At the DFT-HSE06 level, orthorhombic Sr7GeN6 [Pbcn] shows a calculated Eg (direct) of 2.17 eV.
At the r²SCAN+rVV10 level, monoclinic AgCuGa2Te2Se2 [C2] shows a crystallographic density Dx of 5.86 g/cc, an energy relative to the most stable decomposition products of 34 meV/atom and a cohesive energy of 3.37 eV per atom.
At the DFT-r2SCAN level, tetragonal Ca4Y2InO4 [I4/mmm] shows a formation energy from the elements of -2.35 eV per atom.
According to r²SCAN+rVV10, tetragonal K2PtO2 [I4/mmm] has a modulus of elasticity in shear of 17 GPa and a tensile modulus of 44 GPa.